{"formula": "gas-phase ion-pair formation e⁻ + iPr-fmd → CH3CHNCHNCH(CH3)2⁺ + CH3⁻ + e⁻", "case": "parent molecule: the neutral radical of the N,N'-diisopropylformamidinato ligand", "xc": "CCSD(T)//ωB97X-D3(BJ)", "remark": "not checked against measurements", "thermochemical threshold at 0 K [eV]": 9.58}